Computed values

| crystal | space group | method | Debye temperature ΘD from the average sound velocity [K] |
|---|---|---|---|
| WRu2Ni2 | Fmm2 | DFT-PBEsol | 423.2 |
| Ag2Zn2AlGaSe6 | P1 | DFT-HSE06 | 238.9 |
| WCo2Al | P4/mmm | DFT-PBEsol | 515.9 |
| La2PtPd | R-3m | DFT-PBEsol | 184.5 |
| La2FeCoO6 | R-3 | PET-OMat-S (machine-learned potential) | 502.6 |
| Zr8Zn4InGa3 | Immm | MACE-MPA-0 (machine-learned potential) | 311.7 |
| CaLa2RhS4O2 | P-1 | SevenNet-0 (machine-learned potential) | 270.0 |
| La2HfZrPt2 | Ibam | DFT-PBEsol | 170.6 |